Calculated properties

K2ZrSiO5 (Cmcm) / G0W0 with the Bethe-Salpeter equation (from r²SCAN) (remark: estimated for the indirect exciton, with the direct one at 5.22 eV) / computed optical band gap (G0W0-BSE) 5.11 eV
Na2TlVO4 (No. 121) / r²SCAN+rVV10 / theoretical density 5.03 g cm⁻³ / E_hull (compound itself excluded from the hull) 7 meV atom⁻¹ / energy of cohesion 4.75 eV/atom
(C4H8S2)(Br2) (No. 2) / r²SCAN+D4 / ΔEf -0.12 eV/atom
Y2NbBe4S (No. 187) / r2SCAN meta-GGA / mean atomic volume 16.0 A^3/atom
Mn3Co3NiSn (No. 25) / DFT (PBE) / theoretical density 8.42 g cm⁻³ / E_hull (compound itself excluded from the hull) 42 meV atom⁻¹ / energy of cohesion 4.38 eV/atom / density of states at the Fermi level 0.40 per eV per atom
Ba3Lu2O6 (I4/mmm) / r2SCAN meta-GGA / theoretical density 7.20 g cm⁻³ / E_hull (compound itself excluded from the hull) 16 meV atom⁻¹ / energy of cohesion 6.16 eV/atom
Bi4B4O3F6 (No. 155), nonmagnetic calculation / r²SCAN+rVV10 / computed band gap 0.29 eV
Y2Hf4O11 (No. 2) / DFT (PBE) / mean atomic volume 12.7 A^3/atom